According to ωB97X-D3(BJ), gas-phase silyl group transfer between YCl₃ and SiH₂Cl₂ producing Y(SiHCl₂)Cl₂ and HCl (remark: a species has a lower isomer; an atom bridges the metal and another atom in the product) has a Y-Si distance (new bond in the first product) of 2.79 Å, a Y-Si Mayer bond order (new bond in the first product) of 0.62 and a Hirshfeld charge on the Y in the first product of 0.68 e.